Relaxed structures from a DFT study of an N vacancy near the interface of Si3N4 on the polar faces of GaN

They can include metastable forms and reference structures, such as a clean host or a free molecule. Learned potentials proposed many of the starting structures, and made any amorphous part.

A periodic cell (Ga75H21N145Si50, net moment 1 μB), relaxed in r2SCAN:
291
Lattice="11.4786 0 0 -0.4415 11.4701 0 -0.2932 -0.2245 23.9293" pbc="T T T"
H 7.196 10.336 0.03
N 10.17 1.221 0.462
N -0.005 6.613 0.561
N 9.162 4.398 0.67
N 1.689 0.425 0.85
N 6.986 1.97 0.798
N 6.127 4.999 0.769
N 2.159 8.851 0.828
N 10.536 9.631 0.783
N 4.322 11.086 0.825
N 3.817 2.712 0.886
N 0.736 3.549 0.872
N 3.039 5.771 0.851
N 8.294 7.359 0.926
N 5.254 8.079 0.884
N 7.413 10.409 1.014
Ga 8.735 2.495 1.248
Ga 9.23 10.969 1.318
Ga 0.4 1.661 1.387
Ga 5.685 3.18 1.406
Ga 10.922 4.866 1.428
Ga 4.734 6.264 1.411
Ga 1.764 7.023 1.354
Ga 10.118 7.843 1.356
Ga 0.835 10.178 1.387
Ga 6.54 0.285 1.477
Ga 3.369 0.894 1.479
Ga 2.56 4.089 1.479
Ga 7.84 5.566 1.46
Ga 6.989 8.619 1.55
Ga 3.908 9.33 1.499
N 8.789 2.516 3.265
N 10.952 4.839 3.341
N 1.681 7.096 3.338
N 10.095 7.857 3.31
N 9.213 10.946 3.293
N 6.532 0.212 3.415
N 3.467 0.956 3.418
N 0.35 1.746 3.351
N 5.648 3.273 3.365
N 2.557 4.016 3.413
N 7.868 5.559 3.378
N 4.802 6.327 3.376
N 3.901 9.37 3.411
N 0.807 10.13 3.358
N 6.992 8.622 3.454
Ga 1.675 0.456 3.992
Ga 10.079 1.246 3.987
Ga 7.007 2.015 3.962
Ga 3.894 2.75 4.023
Ga 0.791 3.522 4
Ga 9.2 4.277 3.986
Ga 6.093 5.043 4.015
Ga 3.013 5.819 3.98
Ga -0.063 6.61 4.008
Ga 8.341 7.346 4.011
Ga 2.112 8.867 4.013
Ga 10.522 9.656 3.97
Ga 7.451 10.435 4.002
Ga 5.223 8.091 4.052
Ga 4.34 11.166 4.052
N 10.08 1.246 5.944
N 7.001 2.013 5.927
N 0.801 3.538 5.949
N 9.209 4.295 5.933
N 3.014 5.824 5.937
N -0.074 6.6 5.948
N 8.336 7.362 5.948
N 10.518 9.666 5.923
N 7.446 10.434 5.948
N 1.68 0.479 5.955
N 3.896 2.771 5.968
N 6.107 5.054 5.954
N 5.223 8.112 5.982
N 2.123 8.891 5.956
N 4.34 11.181 5.986
Ga 6.555 0.233 6.587
Ga 3.445 0.993 6.599
Ga 0.366 1.76 6.602
Ga 8.755 2.515 6.584
Ga 5.665 3.267 6.588
Ga 2.569 4.047 6.598
Ga 10.972 4.814 6.593
Ga 7.876 5.573 6.556
Ga 4.773 6.317 6.591
Ga 1.702 7.1 6.577
Ga 10.098 7.894 6.586
Ga 7.001 8.646 6.564
Ga 3.89 9.394 6.59
Ga 0.8 10.169 6.599
Ga 9.207 10.934 6.594
N 6.543 0.234 8.544
N 3.451 1.011 8.542
N 8.753 2.529 8.534
N 5.661 3.268 8.536
N 10.987 4.828 8.546
N 7.874 5.59 8.49
N 4.774 6.311 8.535
N 1.707 7.107 8.51
N 10.108 7.926 8.529
N 7.001 8.658 8.503
N 3.894 9.395 8.52
N 9.204 10.945 8.547
N 0.371 1.776 8.562
N 2.571 4.052 8.556
N 0.807 10.178 8.559
Ga 9.201 4.33 9.125
Ga 6.123 5.047 9.144
Ga -0.054 6.638 9.148
Ga 8.337 7.378 9.101
Ga 5.232 8.112 9.101
Ga 1.701 0.495 9.204
Ga 10.083 1.259 9.179
Ga 6.988 2.015 9.184
Ga 3.893 2.787 9.214
Ga 0.828 3.548 9.237
Ga 2.996 5.835 9.203
Ga 2.135 8.88 9.165
Ga 10.527 9.705 9.242
Ga 7.434 10.437 9.167
Ga 4.313 11.183 9.153
N 9.202 4.372 11.049
N 8.357 7.398 11.011
N 5.252 8.081 11.021
N 1.707 0.51 11.14
N 10.068 1.278 11.12
N 6.139 5.021 11.093
N -0.05 6.683 11.075
N 2.149 8.862 11.095
N 7.414 10.449 11.136
N 4.273 11.156 11.083
N 6.995 2.011 11.155
N 3.894 2.809 11.171
N 0.828 3.57 11.24
N 2.979 5.854 11.158
N 10.523 9.772 11.254
Ga 10.964 4.91 11.648
Ga 7.01 8.625 11.634
Ga 6.459 0.21 11.71
Ga 8.783 2.594 11.695
Ga 7.871 5.651 11.701
Ga 4.788 6.296 11.656
Ga 10.088 7.938 11.736
Ga 3.921 9.337 11.688
Ga 3.457 1 11.844
Ga 0.361 1.744 11.819
Ga 5.664 3.261 11.768
Ga 0.912 10.186 11.797
Ga 9.118 11.036 11.837
Ga 2.604 4.099 11.936
Ga 1.677 7.14 11.856
H 3.601 1.157 13.411
H 0.291 1.503 13.366
N 9.013 2.952 13.546
N 5.016 6.179 13.549
N 7.045 8.324 13.511
N 6.122 0.143 13.559
N 10.803 5.228 13.582
N 8.077 5.765 13.623
N 9.964 7.844 13.644
N 4.231 8.886 13.578
N 1.517 10.081 13.604
N 2.963 4.343 13.826
N 1.318 7.302 13.805
N 9.031 0.032 13.923
N 5.591 3.214 13.922
H 4.493 9.823 13.921
H -0.002 4.565 14.003
Si 5.524 7.722 14.036
H 6.565 3.487 14.111
Si 9.167 4.578 14.074
Si 8.374 7.417 14.13
Si 4.568 4.747 14.348
Si -0.273 6.856 14.294
H 0.535 2.682 14.48
H 9.329 10.989 14.469
Si 5.692 1.439 14.646
Si 1.978 8.684 14.586
Si 6.974 11.241 14.615
Si 8.904 1.736 14.731
Si 0.811 10.738 14.948
N 0.589 3.449 15.155
N 7.324 1.434 15.33
Si 2.192 4.006 15.311
N 1.585 0.79 15.611
N 10.643 10.722 15.553
N 9.214 4.296 15.739
N 5.537 7.824 15.75
N 4.694 0.537 15.932
N 8.35 7.802 15.854
N 6.569 10.225 15.901
N 10.168 1.828 15.952
N 3.333 2.857 15.976
N 10.999 6.718 16.028
N 4.66 5.018 16.102
Si 3.919 8.362 16.071
N 1.23 9.413 16.07
Si 10.651 3.461 16.165
Si 3.081 1.242 16.336
Si -0.057 0.757 16.352
H 9.028 5.063 16.371
N 1.961 5.394 16.393
Si 6.929 8.607 16.405
Si 3.475 6.173 16.721
Si 9.702 7.507 16.882
Si 5.257 10.875 16.913
Si -0.187 9.929 16.982
H 6.339 2.253 17.092
Si 4.423 3.576 17.093
Si 0.48 5.764 17.186
N 4.164 9.472 17.417
N 11.083 4.205 17.614
N 5.617 2.512 17.77
N 10.355 8.84 17.818
H 6.706 6.033 17.855
N 0.077 0.101 17.961
N 2.672 1.308 17.994
N 9.301 6.383 18.098
N 7.102 8.842 18.113
N 6.825 0.146 18.153
H 2.079 0.558 18.329
N 3.843 6.68 18.345
N 3.387 4.027 18.385
H 8.891 1.956 18.466
N 0.543 6.713 18.65
Si 7.825 5.952 18.812
Si 3.75 8.382 18.791
Si 7.441 10.425 18.839
N 9.741 2.102 19.011
Si 2.629 2.65 19.04
Si 10.015 3.821 19.006
Si 5.904 1.312 19.119
N 8.271 4.352 19.3
Si 10.513 0.594 19.362
Si 3.842 5.308 19.446
Si 10.49 6.449 19.373
N 9.073 10.65 19.388
Si 10.172 9.247 19.519
N 2.237 8.636 19.608
Si 6.537 8.254 19.665
N 4.978 0.002 19.935
N 1.182 2.888 19.986
N 4.881 8.426 20.028
N 10.804 4.897 20.084
Si 1.545 7.091 20.064
N 5.348 4.69 20.161
N 7.388 6.894 20.245
N 3.713 2.263 20.285
N 2.349 5.568 20.338
N 9.843 7.756 20.265
N 6.798 9.87 20.333
N 6.419 2.345 20.435
Si 7.058 3.95 20.419
N 0.02 9.783 20.541
N 2.132 0.231 20.57
Si 0.951 4.497 20.648
Si 1.767 9.971 20.667
Si 4.943 9.985 20.823
Si 3.746 0.664 20.885
Si 4.919 3.182 20.902
Si 1.12 1.506 21.114
H -0.372 10.574 21.07
N 10.998 0.846 21.155
Si 8.659 7.377 21.453
H 0.13 8.166 21.532
N 0.634 7.281 21.618
N 3.236 9.976 21.725
Si 7.361 10.125 21.945
N 7.323 4.273 22.148
N 8.409 0.295 22.167
N 0.653 4.763 22.352
N 9.482 6.01 22.355
N 8.232 8.737 22.35
N 5.628 10.251 22.432
H 7.595 0.825 22.498
N 4.099 0.95 22.541
Si 9.827 1.229 22.506
N 10.087 2.986 22.524
N 4.532 3.595 22.507
H 5.464 6.108 22.524
N 1.651 2.267 22.58
Si -0.241 6.187 22.687
Si 8.93 4.366 22.82
Si 5.772 4.728 22.953
Si 4.109 10.853 23.021
Si 3.4 2.393 23.101
Si 0.335 3.297 23.089
H 1.927 8.629 23.736
H 10.166 9.385 23.691
H 7.96 7.287 23.844
H 4.991 7.899 23.794

A periodic cell (Ga75H21N145Si50, charge +2, net moment 1 μB), relaxed in r2SCAN:
291
Lattice="11.4786 0 0 -0.4415 11.4701 0 -0.2932 -0.2245 23.9293" pbc="T T T"
H 7.185 10.315 0.026
N 10.161 1.213 0.442
N 0.013 6.582 0.587
N 9.177 4.385 0.702
N 1.688 0.412 0.819
N 6.988 1.948 0.776
N 6.115 4.962 0.767
N 3.044 5.761 0.835
N 2.16 8.838 0.842
N 10.536 9.612 0.777
N 4.313 11.089 0.83
N 3.836 2.699 0.855
N 0.754 3.542 0.853
N 8.293 7.338 0.912
N 5.252 8.065 0.89
N 7.412 10.391 1.006
Ga 8.725 2.481 1.272
Ga 9.229 10.949 1.317
Ga 0.404 1.65 1.374
Ga 5.694 3.15 1.428
Ga 4.731 6.251 1.421
Ga 1.781 7.013 1.387
Ga 10.117 7.827 1.366
Ga 0.835 10.167 1.392
Ga 6.541 0.27 1.488
Ga 3.356 0.888 1.485
Ga 2.578 4.08 1.479
Ga 10.939 4.839 1.458
Ga 7.832 5.549 1.467
Ga 3.907 9.319 1.51
Ga 6.987 8.6 1.555
N 0.346 1.73 3.334
N 8.782 2.498 3.267
N 10.09 7.837 3.309
N 9.208 10.93 3.284
N 6.526 0.195 3.416
N 3.458 0.942 3.415
N 5.645 3.251 3.37
N 2.558 3.998 3.407
N 10.953 4.819 3.357
N 7.86 5.542 3.374
N 4.797 6.309 3.376
N 1.679 7.079 3.352
N 3.897 9.357 3.416
N 0.802 10.117 3.356
N 6.99 8.605 3.451
Ga 1.666 0.441 3.998
Ga 10.078 1.228 3.986
Ga 7.002 1.993 3.978
Ga 3.888 2.731 4.032
Ga 0.792 3.5 4.002
Ga 9.192 4.262 3.99
Ga 6.087 5.027 4.019
Ga 3.011 5.802 3.993
Ga -0.067 6.595 4.021
Ga 8.334 7.328 4.016
Ga 2.107 8.855 4.019
Ga 10.516 9.64 3.971
Ga 7.448 10.416 4.007
Ga 5.218 8.075 4.054
Ga 4.332 11.151 4.059
N 10.073 1.227 5.939
N 6.991 1.991 5.933
N 0.79 3.516 5.946
N 9.193 4.279 5.929
N 3.004 5.809 5.944
N 8.32 7.343 5.946
N 10.505 9.648 5.921
N 7.439 10.413 5.949
N 1.668 0.46 5.958
N 3.884 2.747 5.975
N 6.097 5.037 5.953
N -0.089 6.585 5.958
N 5.212 8.096 5.978
N 2.11 8.875 5.958
N 4.327 11.161 5.994
Ga 6.547 0.208 6.586
Ga 3.43 0.967 6.606
Ga 0.355 1.74 6.605
Ga 8.75 2.498 6.578
Ga 5.657 3.252 6.581
Ga 2.556 4.03 6.589
Ga 10.956 4.792 6.585
Ga 7.864 5.557 6.564
Ga 4.767 6.305 6.592
Ga 1.69 7.087 6.585
Ga 10.074 7.88 6.589
Ga 6.987 8.624 6.569
Ga 3.877 9.368 6.592
Ga 0.785 10.148 6.598
Ga 9.198 10.917 6.597
N 6.534 0.203 8.545
N 8.743 2.513 8.522
N 5.649 3.254 8.529
N 2.553 4.035 8.544
N 10.961 4.799 8.534
N 7.856 5.577 8.498
N 4.768 6.303 8.53
N 1.687 7.096 8.521
N 10.067 7.913 8.532
N 6.976 8.636 8.505
N 3.872 9.361 8.524
N 3.427 0.974 8.569
N 0.359 1.754 8.57
N 0.783 10.155 8.559
N 9.193 10.931 8.551
Ga 9.175 4.312 9.126
Ga 6.104 5.038 9.147
Ga -0.094 6.615 9.109
Ga 8.299 7.364 9.128
Ga 5.216 8.095 9.131
Ga 4.311 11.133 9.127
Ga 1.657 0.455 9.204
Ga 10.064 1.248 9.178
Ga 6.981 1.996 9.152
Ga 3.879 2.776 9.164
Ga 0.808 3.536 9.225
Ga 2.997 5.82 9.176
Ga 2.111 8.873 9.188
Ga 10.509 9.683 9.247
Ga 7.43 10.399 9.165
N -0.125 6.656 11.023
N 10.056 1.278 11.121
N 6.986 1.985 11.11
N 3.875 2.773 11.146
N 9.158 4.351 11.056
N 6.104 5.006 11.096
N 2.991 5.827 11.119
N 8.291 7.388 11.051
N 5.229 8.074 11.054
N 2.108 8.866 11.124
N 7.419 10.405 11.134
N 4.274 11.1 11.084
N 1.664 0.459 11.197
N 0.809 3.565 11.229
N 10.5 9.752 11.264
Ga 6.486 0.181 11.633
Ga 3.447 0.961 11.565
Ga 10.918 4.894 11.627
Ga 8.753 2.575 11.701
Ga 5.665 3.235 11.72
Ga 7.828 5.631 11.724
Ga 4.773 6.297 11.714
Ga 1.628 7.069 11.723
Ga 10.035 7.92 11.722
Ga 6.955 8.613 11.723
Ga 0.332 1.756 11.832
Ga 3.898 9.286 11.777
Ga 9.116 11.029 11.824
Ga 2.588 4.094 11.89
Ga 0.851 10.128 11.91
H 3.79 1.148 13.441
H 0.278 1.566 13.384
N 6.19 0.14 13.482
N 8.908 2.937 13.576
N 10.728 5.214 13.564
N 5.082 6.106 13.602
N 1.299 7.124 13.628
N 9.896 7.842 13.635
N 6.897 8.336 13.644
N 3.933 8.608 13.599
N 8.027 5.764 13.66
N 9.063 0.047 13.848
N 5.541 3.06 13.801
N 3.023 4.287 13.758
N 1.394 9.855 13.792
H -0.041 4.581 13.954
H 6.53 3.137 14.065
Si 9.11 4.567 14.092
Si 5.116 1.236 14.228
Si -0.289 6.862 14.2
Si 8.299 7.415 14.153
Si 5.31 7.704 14.171
Si 2.319 8.415 14.177
Si 4.643 4.646 14.29
H 0.529 2.74 14.391
H 9.319 10.975 14.41
Si 7.008 11.229 14.538
Si 8.946 1.702 14.743
N 0.627 3.472 15.106
Si 2.238 3.977 15.21
Si 0.829 10.39 15.255
N 7.444 1.329 15.468
N 1.605 0.579 15.598
N 10.6 10.636 15.648
N 4.74 0.569 15.824
N 3.299 2.709 15.813
N 9.256 4.308 15.766
N 10.256 1.851 15.877
N 5.545 7.813 15.894
N 8.379 7.837 15.898
N 4.813 4.754 16.049
N -0.388 6.804 15.984
N 6.787 10.381 15.988
Si 10.707 3.479 16.134
Si -0.022 0.751 16.275
Si 3.073 1.119 16.265
Si 6.953 8.724 16.304
H 9.105 5.1 16.373
N 2.114 5.375 16.364
H 3.42 9.53 16.572
Si 6.444 0.602 16.67
Si 4.548 3.25 16.85
Si 9.755 7.552 16.865
N 1.014 9.576 16.891
Si 0.597 5.784 17.055
Si 3.621 5.355 17.199
Si -0.564 10.125 17.255
Si 4.835 7.974 17.407
N 3.445 8.911 17.378
N 5.776 2.211 17.564
N -0.262 4.243 17.565
H 6.596 2.806 17.719
H 6.955 5.954 17.793
N 2.701 1.271 17.929
N -0.131 0.245 17.998
Si 1.858 8.619 17.971
N 10.077 8.9 17.984
N 9.508 6.384 18.086
N 6.529 8.713 18.091
N 3.597 3.923 18.157
N 4.286 6.554 18.209
N 6.979 0.296 18.318
H 2.265 0.48 18.383
N 0.844 6.971 18.458
Si 8.029 5.958 18.796
Si 2.788 2.655 18.92
Si 7.294 10.389 18.915
Si 10.193 3.939 19
H 8.758 2.245 19.103
N 9.771 2.258 19.053
Si 5.822 1.228 19.291
Si 10.725 6.608 19.294
Si 10.383 0.685 19.385
N 8.465 4.426 19.413
N 8.936 10.676 19.511
N 1.997 8.793 19.689
Si 10.076 9.31 19.729
Si 6.47 8.084 19.798
N -0.323 5.08 19.948
Si 4.339 6.188 19.929
N 4.043 2.135 20.002
N 1.466 2.996 20.001
N 4.533 11.251 19.995
N 5.49 4.85 20.216
N 7.573 6.886 20.193
Si 1.681 7.238 20.322
N 10.01 7.736 20.336
N 6.673 9.701 20.342
N 6.488 2.465 20.357
N 2.623 5.811 20.392
N 4.879 7.867 20.389
N 2.147 0.296 20.55
Si 7.188 4.032 20.488
Si 1.219 4.605 20.657
Si 3.794 0.634 20.842
Si 4.97 3.303 20.787
N -0.112 9.906 20.777
Si 1.639 10.071 20.809
Si 4.747 9.666 20.915
N 10.988 0.946 21.121
Si 1.14 1.582 21.079
H -0.475 10.774 21.197
Si 8.773 7.332 21.47
H 0.193 8.217 21.706
N 0.73 7.347 21.782
N 3.121 9.871 21.82
Si 7.3 10.065 21.944
N 8.371 0.257 22.161
N 7.367 4.294 22.207
N 0.768 4.777 22.331
N 9.571 5.968 22.349
N 8.265 8.715 22.284
N 4.5 3.599 22.399
N 5.553 10.11 22.442
N 4.114 0.927 22.488
Si 9.806 1.238 22.529
N 10.118 3.012 22.52
H 7.591 0.763 22.603
N 1.679 2.266 22.561
H 5.467 6.089 22.561
Si -0.174 6.164 22.747
Si 8.972 4.359 22.876
Si 5.771 4.701 22.964
Si 4.082 10.825 23.041
Si 3.425 2.375 23.081
Si 0.377 3.311 23.074
H 10.176 9.373 23.686
H 7.948 7.258 23.831
H 4.987 7.894 23.8
H 1.933 8.608 23.752

A periodic cell (Ga75H21N145Si50, charge +3), relaxed in r2SCAN:
291
Lattice="11.4786 0 0 -0.4415 11.4701 0 -0.2932 -0.2245 23.9293" pbc="T T T"
H 7.169 10.319 0.053
N 10.168 1.202 0.467
N 0.034 6.59 0.556
N 9.181 4.37 0.703
N 1.693 0.411 0.833
N 6.996 1.942 0.787
N 6.12 4.955 0.759
N 3.055 5.759 0.844
N 2.169 8.838 0.843
N 10.543 9.611 0.787
N 4.314 11.083 0.834
N 3.85 2.69 0.85
N 0.766 3.535 0.854
N 8.302 7.333 0.928
N 5.262 8.062 0.899
N 7.414 10.389 1.029
Ga 8.734 2.477 1.278
Ga 9.235 10.942 1.329
Ga 0.411 1.649 1.384
Ga 5.701 3.148 1.426
Ga 10.95 4.846 1.437
Ga 4.742 6.248 1.419
Ga 1.788 7.01 1.375
Ga 10.131 7.82 1.356
Ga 0.842 10.164 1.395
Ga 6.541 0.268 1.498
Ga 3.365 0.885 1.487
Ga 2.589 4.075 1.47
Ga 7.84 5.543 1.46
Ga 3.915 9.315 1.516
Ga 6.997 8.593 1.567
N 0.351 1.734 3.344
N 8.787 2.502 3.276
N 10.96 4.828 3.346
N 10.099 7.84 3.311
N 9.213 10.931 3.298
N 6.529 0.199 3.429
N 3.464 0.946 3.423
N 5.651 3.258 3.373
N 2.566 4.002 3.407
N 7.865 5.545 3.374
N 4.805 6.315 3.381
N 1.686 7.084 3.351
N 3.903 9.36 3.425
N 0.808 10.12 3.365
N 6.995 8.608 3.466
Ga 1.671 0.444 3.995
Ga 10.082 1.232 3.985
Ga 7.008 2 3.974
Ga 3.895 2.738 4.027
Ga 0.796 3.509 3.99
Ga 9.2 4.27 3.981
Ga 6.095 5.033 4.016
Ga 3.018 5.808 3.984
Ga -0.059 6.601 4.015
Ga 8.343 7.33 4.012
Ga 2.113 8.856 4.02
Ga 10.522 9.641 3.971
Ga 7.452 10.419 4.009
Ga 5.224 8.079 4.058
Ga 4.335 11.153 4.062
N 10.074 1.238 5.944
N 6.995 2.005 5.935
N 0.792 3.531 5.941
N 9.198 4.294 5.929
N 3.009 5.825 5.947
N 10.511 9.658 5.931
N 1.671 0.469 5.966
N 3.889 2.761 5.978
N 6.103 5.052 5.956
N -0.08 6.598 5.963
N 8.326 7.355 5.951
N 5.216 8.108 5.991
N 2.117 8.884 5.968
N 7.442 10.423 5.957
N 4.33 11.169 6.005
Ga 6.553 0.223 6.575
Ga 3.434 0.982 6.594
Ga 0.356 1.756 6.588
Ga 8.753 2.515 6.569
Ga 5.664 3.269 6.572
Ga 2.556 4.045 6.572
Ga 10.96 4.805 6.577
Ga 7.869 5.572 6.559
Ga 4.773 6.317 6.589
Ga 1.695 7.099 6.587
Ga 10.079 7.889 6.584
Ga 6.992 8.635 6.568
Ga 3.881 9.376 6.595
Ga 0.791 10.155 6.595
Ga 9.2 10.929 6.59
N 6.539 0.227 8.542
N 8.744 2.538 8.521
N 5.656 3.281 8.527
N 2.549 4.06 8.534
N 10.964 4.821 8.535
N 7.859 5.601 8.503
N 4.774 6.323 8.541
N 1.692 7.116 8.543
N 10.07 7.927 8.538
N 6.977 8.654 8.517
N 3.874 9.376 8.545
N 3.43 0.997 8.567
N 0.356 1.778 8.559
N 0.791 10.163 8.577
N 9.191 10.947 8.555
Ga 6.985 2.02 9.138
Ga 3.882 2.809 9.132
Ga 9.178 4.337 9.119
Ga 6.112 5.062 9.147
Ga -0.094 6.631 9.106
Ga 8.304 7.384 9.129
Ga 5.223 8.11 9.135
Ga 4.32 11.159 9.101
Ga 1.651 0.482 9.168
Ga 10.062 1.27 9.16
Ga 0.808 3.557 9.211
Ga 3.006 5.832 9.167
Ga 2.119 8.888 9.197
Ga 10.503 9.697 9.231
Ga 7.426 10.421 9.159
N -0.123 6.678 11.036
N 10.046 1.304 11.107
N 6.986 2.019 11.108
N 3.875 2.816 11.11
N 9.16 4.389 11.055
N 6.109 5.042 11.111
N 3.003 5.841 11.125
N 8.301 7.421 11.06
N 5.233 8.098 11.081
N 7.4 10.437 11.141
N 4.28 11.139 11.069
N 1.654 0.494 11.164
N 0.808 3.589 11.225
N 2.122 8.883 11.203
N 10.49 9.776 11.264
Ga 3.437 1.006 11.493
Ga 6.482 0.229 11.634
Ga 10.917 4.909 11.637
Ga 8.755 2.613 11.681
Ga 5.659 3.266 11.696
Ga 7.838 5.666 11.737
Ga 4.78 6.317 11.732
Ga 1.623 7.04 11.69
Ga 10.041 7.942 11.739
Ga 6.972 8.641 11.733
Ga 3.95 9.347 11.744
Ga 0.318 1.785 11.815
Ga 0.821 10.195 11.846
Ga 9.101 11.06 11.799
Ga 2.586 4.103 11.886
H 3.669 1.267 13.262
H 0.251 1.556 13.359
N 6.105 0.221 13.499
N 8.927 2.979 13.554
N 10.753 5.247 13.577
N 5.064 6.148 13.636
N 8.046 5.819 13.673
N 1.328 7.172 13.683
N 9.935 7.876 13.652
N 6.915 8.386 13.659
N 3.955 8.679 13.685
N 9.009 0.071 13.828
N 5.478 3.062 13.79
N 2.995 4.333 13.763
Si 2.298 8.524 13.817
N 1.394 9.95 13.781
H -0.039 4.59 13.977
Si 4.919 1.282 14.137
H 6.462 3.082 14.082
Si 9.119 4.609 14.1
Si 8.331 7.471 14.186
Si 5.365 7.728 14.216
Si 4.62 4.667 14.298
Si -0.286 6.877 14.259
H 0.508 2.708 14.414
H 9.225 10.956 14.385
Si 6.934 11.313 14.529
Si 8.971 1.738 14.699
N 0.6 3.463 15.104
Si 2.204 3.984 15.208
Si 0.763 10.477 15.22
N 1.39 0.678 15.537
N 7.491 1.39 15.48
N 4.314 0.434 15.556
H 4.073 10.906 15.579
N 3.295 2.677 15.747
N 10.557 10.55 15.711
N 9.255 4.321 15.762
N 10.195 1.848 15.902
N 5.64 7.821 15.942
N 8.431 7.914 15.91
N -0.379 6.786 16.027
N 6.763 10.463 16.02
N 4.812 4.696 16.05
Si 2.848 1.142 16.211
Si 10.69 3.474 16.152
Si -0.165 0.702 16.333
H 9.095 5.088 16.401
N 2.08 5.328 16.405
Si 7.02 8.77 16.422
Si 6.906 0.577 16.835
Si 4.541 3.162 16.818
N 1.172 9.672 16.816
Si 9.775 7.541 16.923
Si 3.602 5.286 17.201
Si 0.567 5.759 17.159
Si 4.674 7.98 17.299
Si -0.457 10.067 17.301
N 3.833 9.357 17.372
N 5.757 2.005 17.507
N -0.307 4.182 17.604
H 6.529 2.671 17.684
H 6.853 5.985 17.825
N 2.577 1.272 17.888
Si 2.323 9.216 17.924
N -0.12 0.193 18.035
N 10.231 8.839 18.034
N 3.632 3.84 18.128
N 9.426 6.353 18.093
N 4.182 6.58 18.136
N 6.918 8.822 18.164
H 1.966 0.577 18.3
N 7.232 0.328 18.482
N 0.655 6.743 18.607
Si 7.956 5.92 18.797
Si 2.767 2.617 18.924
Si 10.125 3.829 19.029
Si 7.447 10.324 19.033
H 8.723 2.096 19.146
N 9.735 2.148 19.1
Si 5.879 1.168 19.324
N 8.391 4.356 19.347
Si 10.604 6.444 19.374
Si 10.415 0.612 19.476
N 2.012 8.825 19.552
N 9.05 10.586 19.62
Si 6.524 8.075 19.775
Si 10.156 9.218 19.769
Si 4.3 6.198 19.898
N 4.018 2.098 19.988
N 1.456 2.959 20.001
N 4.576 11.228 19.981
N 11.001 4.908 20.057
Si 1.591 7.189 20.054
N 5.448 4.839 20.17
N 7.53 6.808 20.237
N 6.453 2.457 20.344
N 2.597 5.794 20.285
N 4.898 7.872 20.298
N 9.947 7.667 20.361
N 6.69 9.674 20.408
N 2.163 0.252 20.535
Si 7.157 4.016 20.479
Si 1.174 4.572 20.643
Si 3.81 0.597 20.829
Si 4.93 3.295 20.755
N -0.053 9.821 20.828
Si 1.679 10.022 20.805
Si 4.803 9.64 20.913
Si 1.167 1.542 21.098
N 11.028 0.892 21.172
H -0.437 10.661 21.282
Si 8.735 7.28 21.51
N 0.736 7.286 21.634
H 0.205 8.16 21.615
N 3.157 9.844 21.787
Si 7.31 10.017 22.006
N 8.391 0.218 22.19
N 7.364 4.268 22.196
N 0.797 4.756 22.333
N 4.499 3.582 22.381
N 9.57 5.935 22.369
N 8.245 8.653 22.352
N 4.124 0.9 22.477
N 10.128 2.979 22.535
H 5.466 6.068 22.539
N 5.557 10.08 22.473
H 7.611 0.73 22.628
Si 9.824 1.21 22.561
N 1.698 2.242 22.569
Si -0.147 6.156 22.697
Si 8.977 4.331 22.872
Si 5.771 4.683 22.954
Si 4.09 10.803 23.043
Si 3.44 2.354 23.074
Si 0.39 3.293 23.073
H 10.188 9.371 23.695
H 7.953 7.28 23.849
H 5.002 7.896 23.81
H 1.943 8.61 23.752
